DFT results

non-crystalline SiO₂ with 4.1 surface OH groups per square nanometer, full inhibitor layer of butylphosphonic acid (bound by BuPO3H2 + OH* → PC4H10O3* + H2O), lateral cell area 1.45 nm², 3.4 molecules per square nanometre | ωB97M-V//r2SCAN+rVV10 (remark: r2SCAN+rVV10 missed its lab check on layers' densities and losses; one patch of a glass that a learned potential made; the reference surface relaxed to a lower form; the slab has a lower form) | mean reaction energy per molecule: -0.80 eV | reaction energy of putting back the most weakly held molecule: -0.82 eV
bare (111) face of copper, full inhibitor layer of butanoic acid (bound by nPrCOOH → C4H7O2* + ½ H2), lateral cell area 1.48 nm², 6.1 molecules per square nanometre | RPBE//r2SCAN+rVV10 (remark: r2SCAN+rVV10 missed its lab check on layers' densities and losses) | mean reaction energy per molecule: 0.77 eV | reaction energy of putting back the most weakly held molecule: 1.98 eV
bare Mo(110), full inhibitor layer of (dimethylamino)trimethylsilane (bound by SiMe3(NMe2) → SiC5H14N* + ½ H2), 1.54 nm² cell, 2.0 molecules per nm² | rev-vdW-DF2//r2SCAN+rVV10 (remark: r2SCAN+rVV10 missed its lab check on layers' densities and losses) | mean reaction energy per molecule: -1.25 eV | reaction energy of putting back the most weakly held molecule: -1.08 eV
TiN(100) (clean surface), full inhibitor layer of HCOOH (bound by HCOOH → CHO2* + ½ H2), lateral cell area 1.78 nm², 5.6 molecules per square nanometre | r2SCAN+rVV10 (remark: this method missed its lab check on layers' densities and losses; its electronic state is in doubt) | mean reaction energy per molecule: -2.49 eV | reaction energy of putting back the most weakly held molecule: -2.40 eV
non-crystalline HfO₂ with 6.7 surface OH groups per square nanometer, full inhibitor layer of butylphosphonic acid (bound by BuPO3H2 + OH* → PC4H10O3* + H2O), lateral cell area 1.19 nm², 3.3 molecules per square nanometre | optB88-vdW//r2SCAN+rVV10 (remark: r2SCAN+rVV10 missed its lab check on layers' densities and losses; one patch of a glass that a learned potential made; sensitive to the site; some protons have moved) | mean reaction energy per molecule: -1.83 eV | reaction energy of putting back the most weakly held molecule: -1.56 eV
bare (0001) face of ruthenium, full inhibitor layer of 1-hexyne (bound by BuCCH → C6H9* + ½ H2), lateral cell area 1.57 nm², 6.3 molecules per square nanometre | rev-vdW-DF2//r2SCAN+rVV10 (remark: r2SCAN+rVV10 missed its lab check on layers' densities and losses) | mean reaction energy per molecule: -2.35 eV | reaction energy of putting back the most weakly held molecule: -1.75 eV
amorphous Si₃N₄ with surface densities of 4.3 NH₂ and 4.3 NH per nm², full inhibitor layer of butyltrihydroxysilane (bound by Si(nBu)(OH)3 + NH2* → SiC4H11O3* + NH3), lateral cell area 1.16 nm², 3.4 molecules per square nanometre | ωB97M-V//r2SCAN+rVV10 (remark: r2SCAN+rVV10 missed its lab check on layers' densities and losses; one patch of a glass that a learned potential made; the slab has a lower form) | mean reaction energy per molecule: -1.55 eV | reaction energy of putting back the most weakly held molecule: -1.67 eV
non-crystalline Al₂O₃ with 7.2 surface OH groups per square nanometer, full inhibitor layer of imidazole (bound by imidazole → imidazole*), lateral cell area 1.11 nm², 1.8 molecules per square nanometre | rev-vdW-DF2//r2SCAN+rVV10 (remark: r2SCAN+rVV10 missed its lab check on layers' densities and losses; one more molecule would fit; one patch of a glass that a learned potential made; the slab has a lower form) | mean reaction energy per molecule: -1.15 eV | reaction energy of putting back the most weakly held molecule: -0.92 eV